Computed values

| compound | space group | functional | ωp [eV] | vF,rms [×10⁵ m/s] | ρ0λ product [×10⁻¹⁶ Ω m²] | plasma frequency along the direction where it is lowest [eV] | highest plasma frequency ωp in any direction [eV] | figure of merit ρλ along the optimal transport axis [×10⁻¹⁶ Ω m²] |
|---|---|---|---|---|---|---|---|---|
| tetragonal La6GaAl | I4/mmm, No. 139 | DFT (r2SCAN) | 3.03 | 3.51 | 21.1 | 1.47 | 3.56 | 15.9 |